We ran PBEsol on HSE06 geometries on the Y_Al–Zr_Al complex in alpha-alumina (charge -1, spin 1, about C1 symmetry, nucleus: Al with 6 O at 1.73 to 2.05 Å, 3.64 Å from the atom with the most spin) and found that its ²⁷Al nuclear quadrupole coupling constant (NQCC) is -10.6 MHz and its atomic spin population (Voronoi partitioning) is 0.005 electrons.
We ran DD-PBE0 on HSE06 geometries on the Si_Al–V_Al complex in wurtzite aluminum nitride in P63mc (charge -1, spin 1/2, about C1 symmetry, nucleus: Al with 4 N at 1.87 to 1.90 Å, 1.87 Å from the atom with the most spin, the higher in isotropic coupling's size of 2 such) and found that its ²⁷Al nuclear quadrupole coupling constant (NQCC) is 4.07 MHz and its atomic spin population (Voronoi partitioning) is 0.000 electrons.